DFT results

| crystal | space group | case | method | result | experiment |
|---|---|---|---|---|---|
| rubidium scandium sulfide (RbScS$_{2}$) | R$\bar{3}$m, rhombohedral | - | an independent-particle absorption spectrum (r2SCAN, shifted to HSE06's gap) | birefringence (λ = 589 nm) 0.161; real refractive index (589 nm) 2.36; calculated absorption onset relative to the band gap 0.89 eV | - |
| potassium copper hafnium selenide (KCuHfSe$_{3}$) | Cmcm, orthorhombic | - | an independent-particle absorption spectrum (r2SCAN+rVV10, shifted to HSE06's gap) | birefringence (λ = 589 nm) 0.760; real refractive index (589 nm) 3.15; calculated absorption onset relative to the band gap 0.08 eV | - |
| CaGeN$_{2}$ | I$\bar{4}$2d, tetragonal | - | an independent-particle absorption spectrum (r2SCAN, shifted to HSE06's gap) | birefringence (λ = 589 nm) 0.080; real refractive index (589 nm) 2.28; calculated absorption onset relative to the band gap 0.07 eV | - |
| AsCl$_{5}$ | Pmmn, orthorhombic | - | an independent-particle absorption spectrum (r2SCAN, shifted to HSE06's gap) | birefringence (λ = 589 nm) 0.114; real refractive index (589 nm) 1.83; calculated absorption onset relative to the band gap 0.58 eV | - |
| CdAs$_{2}$O$_{6}$ | P$\bar{3}$1m, trigonal | - | an independent-particle absorption spectrum (r2SCAN, shifted to HSE06's gap) | birefringence (λ = 589 nm) 0.052; real refractive index (589 nm) 1.92; calculated absorption onset relative to the band gap 0.50 eV | - |
| Rb$_{2}$OTe | P321, trigonal | - | an independent-particle absorption spectrum (r2SCAN, shifted to HSE06's gap) | birefringence (λ = 589 nm) 0.053; real refractive index (589 nm) 2.06; calculated absorption onset relative to the band gap 0.06 eV | - |
| KSnBr3 | Cmcm | - | an independent-particle absorption spectrum (r2SCAN+rVV10, shifted to HSE06's gap) | birefringence (λ = 589 nm) 0.168; real refractive index (589 nm) 2.26; calculated absorption onset relative to the band gap 0.21 eV | - |
| lithium technetium nitride (Li$_{2}$TcN$_{3}$) | Cmc2$_{1}$, orthorhombic | - | an independent-particle absorption spectrum (r2SCAN, shifted to HSE06's gap) | birefringence (λ = 589 nm) 0.207; real refractive index (589 nm) 2.87; calculated absorption onset relative to the band gap 0.26 eV | - |
| K3Nb3O6(BO3)2 | P31m | - | an independent-particle absorption spectrum (r2SCAN, shifted to HSE06's gap) | birefringence (λ = 589 nm) 0.001; real refractive index (589 nm) 2.03; calculated absorption onset relative to the band gap 0.64 eV | - |
| Ca$_{2}$BN$_{2}$Cl | R$\bar{3}$m, rhombohedral | gap: own, wavelength: 589, thickness: 500 | r2SCAN | birefringence (λ = 589 nm) 0.188; Abbe number (ν$_{d}$) 25.5 | - |
| GeS$_{2}$ | Pmc2$_{1}$, orthorhombic | - | an independent-particle absorption spectrum (r2SCAN+rVV10, shifted to HSE06's gap) | birefringence (λ = 589 nm) 0.094; real refractive index (589 nm) 2.50; calculated absorption onset relative to the band gap 0.32 eV | GeS2 (amorphous): refractive index = 2.1635 (at 532 nm) |
| CaSnSiS4 | Pnma | - | an independent-particle absorption spectrum (r2SCAN+rVV10, shifted to HSE06's gap) | birefringence (λ = 589 nm) 0.037; real refractive index (589 nm) 2.57; calculated absorption onset relative to the band gap 0.19 eV | - |
| foordite SnNb$_{2}$O$_{6}$ | - | - | an independent-particle absorption spectrum (r2SCAN+rVV10, shifted to HSE06's gap) | birefringence (λ = 589 nm) 0.340; real refractive index (589 nm) 2.65; calculated absorption onset relative to the band gap 0.13 eV | - |
| RbBr3 | R-3m | - | an independent-particle absorption spectrum (r2SCAN, shifted to HSE06's gap) | birefringence (λ = 589 nm) 1.261; real refractive index (589 nm) 2.16; calculated absorption onset relative to the band gap 0.27 eV | - |
| barium arsenide (BaAs$_{2}$) | P2$_{1}$/c, monoclinic | - | an independent-particle absorption spectrum (r2SCAN+rVV10, shifted to HSE06's gap) | birefringence (λ = 589 nm) 0.721; real refractive index (589 nm) 3.78; calculated absorption onset relative to the band gap 0.40 eV | - |
| B$_{2}$S$_{3}$ | P2$_{1}$/c, monoclinic | - | an independent-particle absorption spectrum (r2SCAN+rVV10, shifted to HSE06's gap) | birefringence (λ = 589 nm) 0.737; real refractive index (589 nm) 2.31; calculated absorption onset relative to the band gap 0.68 eV | - |
| strontium aluminum niobium oxide (Sr$_{2}$AlNbO$_{6}$) | Fm$\bar{3}$m, cubic | - | an independent-particle absorption spectrum (r2SCAN, shifted to HSE06's gap) | birefringence (λ = 589 nm) 0.000; real refractive index (589 nm) 2.09; calculated absorption onset relative to the band gap 0.23 eV | - |
| Janus SnSeS | - | - | an independent-particle absorption spectrum (r2SCAN+rVV10, shifted to HSE06's gap) | birefringence (λ = 589 nm) 0.092; real refractive index (589 nm) 3.27; calculated absorption onset relative to the band gap 0.58 eV | - |
| HgInGaSe2 | Pmn21 | - | an independent-particle absorption spectrum (r2SCAN+rVV10, shifted to HSE06's gap) | birefringence (λ = 589 nm) 0.198; real refractive index (589 nm) 3.23; calculated absorption onset relative to the band gap 0.37 eV | - |
| SrHgO2 | R-3m | - | an independent-particle absorption spectrum (r2SCAN, shifted to HSE06's gap) | birefringence (λ = 589 nm) 0.359; real refractive index (589 nm) 1.97; calculated absorption onset relative to the band gap 0.40 eV | - |
| Li$_{2}$Ge$_{3}$ON$_{4}$ | P2$_{1}$, monoclinic | - | an independent-particle absorption spectrum (r2SCAN+rVV10, shifted to HSE06's gap) | birefringence (λ = 589 nm) 0.026; real refractive index (589 nm) 2.09; calculated absorption onset relative to the band gap 0.07 eV | - |
| mercury hafnium fluoride (HgHfF$_{6}$) | I4/m, tetragonal | gap: own, wavelength: 589, thickness: 500 | r2SCAN | birefringence (λ = 589 nm) 0.000; Abbe number (ν$_{d}$) 39.7 | - |
| triclinic Ag$_{2}$Mo$_{2}$O$_{7}$ | - | - | an independent-particle absorption spectrum (r2SCAN, shifted to HSE06's gap) | birefringence (λ = 589 nm) 0.132; real refractive index (589 nm) 2.50; calculated absorption onset relative to the band gap 0.10 eV | - |
| layered LiNbO$_{2}$ | - | - | an independent-particle absorption spectrum (r2SCAN+rVV10, shifted to HSE06's gap) | birefringence (λ = 589 nm) 1.347; real refractive index (589 nm) 3.13; calculated absorption onset relative to the band gap 0.00 eV | - |